Simulation summary

hexagonal lanthanum oxide, carriers: both by PBEsol, with HSE06's band energies -> hole momentum relaxation time 5 fs, magnitude of the Seebeck coefficient at a hole concentration of 10¹⁸ cm⁻³ in that model 730 μV/K, hole density-of-states effective mass (HSE06 bands) 9.12 mₑ